At the GGA-PBE level, trigonal Mo₃CrN₄(101̄0) surface in P3̄m1 (12.3 Å thick film) (remark: doubtful) shows a surface energy γ of 1.9 J/m². At the GGA-PBEsol level, zinc-blende InP in F-43m shows an enthalpy of formation of -0.2 eV per atom. Measurements on InP (F-43m) find a formation enthalpy of -88.7 kJ/mol (298 K).